First-principles data

With r2SCAN, we obtain for the (0001) surface plane of Ta₄Mo [R3̄m, no. 166] (9.4 Å film) a surface energy of 3.45 J/m2.

Calculations on the (112̄0) surface plane of Mg₄IrRhGe₂ [P6̄m2, no. 187] (8.5 Å film) with HSE06 (remark: doubtful: it includes the strain energy of another functional's geometry) yield a surface energy of 1.27 J/m2.